{"formula": "MgTeO4", "sg": "Cmmm", "case": "temperature: 300", "xc": "Boltzmann equation in r2SCAN", "orientation-averaged phonon thermal conductivity at 300 K from r²SCAN Boltzmann transport calculations [W/m·K]": 29.92}
{"formula": "HgNbS2", "sg": "Pmc21", "xc": "r2SCAN+rVV10", "V/N [Å3/atom]": 21.4}